Formula & Functional & Remark & Thermodynamic threshold energy at 0 K [eV] \\
\hline
gas-phase dissociative electron attachment e⁻ + ScH(NHMe)2 → Sc(NHMe)2 + H⁻ & CCSD(T)//ωB97X-D3(BJ) & not checked against measurements & 2.47 \\
e + MnOBr → Br + MnO+ + 2e (dissociative ionization, gas phase) & PBE0-D3(BJ)//ωB97X-D3(BJ) & not checked against measurements & 11.77 \\